First-principles data

1. beta-gallium oxide, In-Ca pair (In_{Ga}–Ca_{Ga}), charge +1, spin 1, on the Ga site with 6 O at a mean 2.00 Å and the Ga site with 6 O at a mean 2.00 Å, about C1 symmetry, nucleus: Ga with 4 O at 1.80 to 1.90 Å, 3.88 Å from the atom with the most spin: hybrid DFT (HSE06) (remark: the isotropic part lacks core polarization) smallest-magnitude principal value of the ⁶⁹Ga hyperfine tensor -36.6 MHz, intermediate-magnitude principal value of the ⁶⁹Ga hyperfine tensor -38.9 MHz, principal value of A(⁶⁹Ga) with the greatest magnitude -40.2 MHz
2. gallium nitride (GaN), substitutional Pt impurity at the Ga site (Pt_{Ga}), charge +2, spin 1/2, about Cs symmetry, nucleus: Ga with 4 N at 1.92 to 2.01 Å, 3.21 Å from the atom with the most spin, mean of 4 alike: hybrid DFT (HSE06) (remark: the isotropic part lacks core polarization) smallest-magnitude principal value of the ⁶⁹Ga hyperfine tensor -16.2 MHz, intermediate-magnitude principal value of the ⁶⁹Ga hyperfine tensor -17.3 MHz, principal value of A(⁶⁹Ga) with the greatest magnitude -19.1 MHz
3. gallium phosphide (GaP), Te-Si pair (Te_{P}–Si_{Ga}), charge +1, spin 1/2, about C3v symmetry, nucleus: Ga with 4 P at 2.35 to 2.37 Å, 3.35 Å from the atom with the most spin, mean of 3 alike: hybrid DFT (HSE06) (remark: this charge is never the stable one; the isotropic part lacks core polarization) smallest-magnitude principal value of the ⁶⁹Ga hyperfine tensor 68.9 MHz, intermediate-magnitude principal value of the ⁶⁹Ga hyperfine tensor 69.7 MHz, principal value of A(⁶⁹Ga) with the greatest magnitude 72.0 MHz
4. zinc-blende GaAs (F-43m), S on As's site next to a vacancy of Ga, charge 0, spin 1, about Cs symmetry, nucleus: Ga with 4 As at 2.44 to 2.47 Å, 2.44 Å from the atom with the most spin, mean of 2 alike: hybrid DFT (HSE06) (remark: the ground state is unsure; the isotropic part lacks core polarization) smallest-magnitude principal value of the ⁶⁹Ga hyperfine tensor -21.3 MHz, intermediate-magnitude principal value of the ⁶⁹Ga hyperfine tensor -26.2 MHz, principal value of A(⁶⁹Ga) with the greatest magnitude -27.7 MHz